Simulation summary

* OH-terminated amorphous HfO₂ (6.7 OH nm⁻²), reaction O-[C3H9Si]* + Hf(MeCp)2Me(OMe) → O-Hf(MeCp)2(OMe)* + [C3H9Si]Me (Hf(MeCp)2Me(OMe) = methoxo(methyl)bis(methylcyclopentadienyl)hafnium) at a full inhibitor layer of (dimethylamino)trimethylsilane (bound by SiMe3(NMe2) + H* → SiC3H9* + C2H7N; 2.5 per nm²), less one molecule per cell,, slab cell with a surface area of 1.19 nm²: r2SCAN+rVV10 (remark: an unconfirmed saddle; one patch of a glass that a learned potential made) net Bader charge of the reacting O atom at the TS -1.50 e, net Bader charge of the reacting Si atom at the TS 2.92 e, net Bader charge of the reacting Hf atom at the TS 2.35 e, net Bader charge of the reacting C atom at the TS -0.60 e